DFT results

PBE predicts that hexagonal SrYbIn₂Sn₂ (space group P-6m2) has a computed energy gap of 0.00 eV.